Simulation summary

Within rev-vdW-DF2, an ordered monolayer of the alcohol C18H38O (R-OH → RO* + ½ H2, R = octadecyl) on bare Ru(0001) surface (remark: this kind of calculation missed its lab check) is found to have a packing density with the lowest energy per molecule (out of 3.97, 4.54 and 5.29) of 3.97 molecules/nm².
Within optB88-vdW//rev-vdW-DF2, cyclo[CH(CH3)CH2CH2CH2CH2]* on Hf/N-terminated HfN(100) (remark: the same calculation in rev-vdW-DF2 missed its lab check on binding energies; the program warned about an electronic state) is found to have a harmonic free energy of adsorption at 10 Pa (200 °C) of 0.48 eV, a harmonic free energy of adsorption at 10 Pa (300 °C) of 0.72 eV and a harmonic free energy of adsorption at 10 Pa (400 °C) of 0.96 eV.
Within r2SCAN+rVV10, HfCl4 adsorbed on a full inhibitor layer of aniline (bound by aniline + OH* → C6H6N* + H2O; 2.7 per nm²) on amorphous MoO3 with 4.1 OH per nm² (a model of molybdenum's native oxide) (1.46 nm² cell) (remark: not checked against measurements; one patch of a glass that a learned potential made) is found to have a molecular adsorption energy (negative if bound) of -1.19 eV.
Within ωB97X-D3(BJ), gaseous Ta(SH)3 (name: tris(sulfanyl)tantalum) (remark: a ground state's spin is unsure; the neutral has a lower form) is found to have a Hirshfeld charge on the Ta atom of 0.27 e and a Hirshfeld charge on each sulfanyl ligand of -0.09 e.